1. amorphous In-Ga oxide (In:Ga = 1:5), Ga atom (neighbours O at 1.80, 1.80, 1.82 and 1.90 Å; nearest metal Ga at 2.82 Å; 3.75 Å from the defect) at an O vacancy (charge +2; the missing O was bonded to 4 Ga; nearest metals Ga at 2.2 Å, Ga at 2.3 Å, Ga at 3.1 Å, Ga at 3.1 Å and Ga at 3.1 Å): r²SCAN (remark: such values missed their lab check; a learned potential made the glass; includes a lasting rearrangement of the glass) ⁷¹Ga quadrupole coupling constant (C_Q) 26.1 MHz, electric-field-gradient (EFG) asymmetry η 0.69
2. a-In-Ga-O (cation ratio In:Ga = 1:1), Ga atom (bonded to 4 O; to 5 O without the defect; 2.42 Å from the defect) at an O vacancy holding one H (charge +1; as H on metal; the missing O was bonded to 3 In and 1 Ga; nearest metals In at 2.0 Å, In at 2.1 Å, Ga at 2.4 Å, In at 2.6 Å and In at 3.8 Å): r²SCAN (remark: such values missed their lab check; a learned potential made the glass) ⁷¹Ga quadrupole coupling constant (C_Q) 27.3 MHz, electric-field-gradient (EFG) asymmetry η 0.78
3. amorphous form of Ga2O3, Ga atom (bonded to 4 O; 2.96 Å from the defect) at interstitial H (charge -1; as H on metal; nearest metals Ga at 1.6 Å, Ga at 1.9 Å, Ga at 2.9 Å, Ga at 3.0 Å and Ga at 3.4 Å): LAK on r²SCAN geometries (remark: such values missed their lab check; a learned potential made the glass; usually not the lowest form at this charge; includes a lasting rearrangement of the glass) ⁷¹Ga quadrupole coupling constant (C_Q) -20.4 MHz
4. a-In-Ga-O (cation ratio In:Ga = 2:1), Ga atom (bonded to 5 O at 1.87 to 2.25 Å), defect-free, quenched sample 3: LAK on r²SCAN geometries (remark: such values missed their lab check; a learned potential made the glass) ⁷¹Ga quadrupole coupling constant (C_Q) 15.7 MHz